DFT results

| compound | symmetry | case | method | Bader charge of Zr (mean over 2 atoms 4.0 Å from the defect's centre) [e] | Bader charge of O (one atom 4.0 Å from the defect's centre) [e] | Bader charge of O (one atom 4.9 Å from the defect's centre) [e] |
|---|---|---|---|---|---|---|
| monoclinic ZrO2 | P21/c, no. 14 | Ge dopant on a Zr site next to an O monovacancy (Ge_Zr–V_O), defect charge +2, O site with CN = 3, host d(O–Zr) = 2.05–2.16 Å | DFT (r2SCAN) | 2.67 | -1.34 | -1.35 |